Calculated properties

Ga₃InO₆ in #2, Mg substitutional on Ga (Mg_Ga), site multiplicity 2, Wyckoff letter i, coordinates 0.42, 0.69, 0.82
functional: DFT-HSE06
(+1/0) CTL above the VBM: 0.60 eV
(+1/0) CTL below the CBM: 3.16 eV
(0/-1) CTL above the VBM: 0.84 eV
(0/-1) CTL below the CBM: 2.92 eV

As₄HgIn₄Se in #160, As on the Se site (As_Se), in the growth regime where the defect forms most readily
functional: r2SCAN+rVV10 with HSE06 band edges
charge-state +1 formation energy (EF at the VB maximum): 1.12 eV
charge-state 0 formation energy (EF at the VB maximum): 0.93 eV
charge-state -1 formation energy (EF at the VB maximum): 0.96 eV

SrBi2Nb2O9 in Cmc21, (100) surface, ending in half a plane of O over Bi
functional: DFT-r2SCAN
occupied surface-state energy relative to the VBM: 0.17 eV
isotropic surface stress f (tensile positive): -0.7 N/m

C₅Hf₈N₃(101̄1) surface in #166, outermost layer a half-occupied layer of Hf, subsurface C₂N₂
functional: DFT-r2SCAN
electron work function: 3.71 eV

GeKNO(010) surface in #29, outermost layer K, subsurface O, from the bulk band edges
functional: DFT-r2SCAN
ionisation energy: 3.14 eV

O₈V₂W in #8, Si substitutional on vanadium (Si_V), crystallographic site 2a located at 0.38, 0, 0.21
functional: r2SCAN with HSE06 band edges
remark: further charges may be stable
(+3/+2) CTL above the VBM: 0.25 eV
(+3/+2) CTL below the CBM: 2.42 eV
(+2/0) CTL above the VBM: 1.54 eV
(+2/0) CTL below the CBM: 1.13 eV
(0/-1) CTL above the VBM: 1.57 eV
(0/-1) CTL below the CBM: 1.09 eV

AlFeO₅P(010) surface in #14, outermost layer O, subsurface AlO₂, from the bulk band edges
functional: DFT-HSE06
ionisation energy: 7.18 eV

magnesium heptaboride(010) surface in #74, outermost layer 2 Mg, subsurface B and, on the other side, outermost layer B, subsurface B and 3 B
functional: DFT-r2SCAN
mean E_surf: 2.02 J/m^2
occupied surface-state energy relative to the VBM: 0.25 eV
depth of empty surface states below the conduction band minimum: 0.39 eV
tensile surface stress averaged over both faces and all in-plane directions: 0.7 N/m

AsMg₂P₃Si₂(100) surface in #5, outermost layer a half-occupied layer of P, subsurface MgSi, from the bulk band edges
functional: DFT-r2SCAN
E_vac − E_CBM: 4.24 eV

Cu₃In₄N₅Sr₈(010) surface in #71, outermost layer Sr₄InN₂, subsurface Cu₃In₂N
functional: DFT-r2SCAN
isotropic surface stress f (tensile positive): 1.1 N/m

tilasite (AsCaFMgO₄), As-site vacancy (V_As), in the growth regime where the defect forms most readily
functional: r2SCAN with HSE06 band edges
charge-state -3 formation energy (EF at the VB maximum): 18.15 eV
charge-state -4 formation energy (EF at the VB maximum): 23.34 eV
charge-state -5 formation energy (EF at the VB maximum): 28.98 eV

InCr2Se4 in Fd-3m, (100) surface, ending in half a plane of In over 2 Se
functional: DFT-r2SCAN
mean E_surf: 0.45 J/m^2
tensile surface stress averaged over both faces and all in-plane directions: 1.9 N/m

2H-copper indium oxide in #194, F substitutional on O (F_O)
functional: r2SCAN with HSE06 band edges
(+1/0) CTL above the VBM: 1.58 eV
(+1/0) CTL below the CBM: 0.10 eV

trigonal antimony triiodide(101̄1) surface, outermost layer I, subsurface I and Sb, from the bulk band edges
functional: r2SCAN+rVV10
E_vac − E_CBM: 3.90 eV

potassium metaphosphate in #14, Ca substitutional on K (Ca_K), Wyckoff position 4e (0.23, 0.08, 0.88), at the chemical potential limit most favorable to the defect
functional: r2SCAN with HSE06 band edges
formation energy ΔEf with the Fermi level at the center of the bandgap: 0.24 eV

Ti5Ge4 in Pnma, (001) surface, ending in 2 Ti over 2 Ti and Ge
functional: DFT-r2SCAN
electron work function: 3.40 eV

Bi₀.₂₅Sb₀.₇₅Te in #164, random substitutional alloy
functional: r2SCAN+rVV10
E_f: -0.14 eV per atom

Cu2O in Pn-3m, Mg on Cu's site next to N on O's site
functional: DFT-HSE06
remark: Mg_Cu–N_O(+1) has rearranged away from the named sites
total spin moment for q = +1: 1 Bohr magnetons

orthorhombic perovskite strontium hafnate in #62, O vacancy migration, ion charge: -2, path: the easiest
functional: r2SCAN on a learned potential's paths
migration energy barrier: 0.66 eV

BrGaPo in #14, Br-site vacancy (V_Br)
functional: DD-RSH-CAM
(+1/0) CTL above the VBM: 1.50 eV
(+1/0) CTL below the CBM: 1.14 eV
(0/-1) CTL above the VBM: 1.54 eV
(0/-1) CTL below the CBM: 1.10 eV

CaGa2As2 in P63/mmc, (10-10) surface, ending in Ga (out of GaAs) over As (out of GaAs) and Ca
functional: DFT-r2SCAN
surface energy σ: 0.74 J/m^2

HfZrO4 in Pc, interstitial O next to interstitial O, an ordered alloy
functional: PBE0
remark: O_i–O_i(-4) may not be converged
(0/-4) CTL above the VBM: 2.58 eV

eta-MgZn₂(0001) surface, outermost layer a half-occupied layer of Zn, subsurface Mg
functional: DFT-r2SCAN
surface energy σ: 1.16 J/m^2

L12 titanium trialuminide, bismuth dissolved at low concentration
functional: DFT-r2SCAN
remark: it replaces Al; with a chemical potential of -0.22 eV for the replaced atom
heat of solution ΔH_sol from the pure element: 2.75 eV